Crystal & Method & Length of the breaking C-Si bond in the transition state [Å] & Rigid-slab imaginary frequency at the first-order saddle point, given as a positive number [cm-1] & q$_{ads}$(TS), net Bader charge [e] & Change in forward activation energy on including zero-point energy [eV] \\
\hline
the reaction SiClCH3* → CH3* + SiCl* on Si-terminated MnP-type RhSi(011) (axes b < a < c) & rev-vdW-DF2 & 2.22 & 237 & 0.16 & -0.05 \\
Si(CH$_{3}$)$_{2}$(OC(CF$_{3}$)(CHC(CF$_{3}$)(O)))* → Si(CH$_{3}$)(OC(CF$_{3}$)(CHC(CF$_{3}$)(O)))* + CH$_{3}$* on the Ru(0001) surface & rev-vdW-DF2 & 2.21 & 119 & -0.81 & -0.05 \\
the reaction SiBr3CH3* → SiBr3* + CH3* on Si-terminated C49-TiSi2(021) (axes a < c < b) & rev-vdW-DF2 & 2.44 & 405 & -0.32 & -0.07 \\
the reaction cyclo[C(CH2CH3)(SiH2)CHCHCHCH]* → (EtCp)* + SiH2* on Si-terminated IrSi(011) (axes b < a < c) & rev-vdW-DF2 & 2.62 & 306 & -0.24 & -0.03 \\